[r2SCAN] AlIr in Pm-3m, Hf dopant on an Al site: Bader charge of Hf = 1.81 e, magnetic moment of Hf = 0 μB, relaxation volume = 9.5 Å³, shortest Hf-Ir distance = 2.66 Å, shortest Hf-Al distance = 3.02 Å
[r²SCAN on r²SCAN+rVV10 geometries] clean (111)-oriented Cu2O surface, Hf atom (in C13H17HfO; bonded to O and 10 C, and to O of the surface) of reacted Hf(MeCp)2Me(OMe) (split into C13H17HfO (on O) and CH3 (on Cu)), coverage = 0.81/nm2 (remark: another termination may be more stable; the surface is metastable, as it has a lower form; includes a rearrangement of the slab; other products may be lower): Bader charge of Hf (ground state) = 2.31 e